DFT results

Task: estimate the HSE06 on r²SCAN geometries result for an O atom (bonded to 1 In and 2 Ga; 3.99 Å from the defect) at interstitial H (charge -1; as H on metal; nearest metals Zn at 1.6 Å, In at 2.1 Å, Zn at 2.8 Å, In at 3.0 Å and Ga at 3.3 Å) in amorphous InGaZnO4 (remark: such values missed their lab check; a learned potential made the glass; usually not the lowest form at this charge).
Answer: quadrupole coupling C_Q of ¹⁷O 5.24 MHz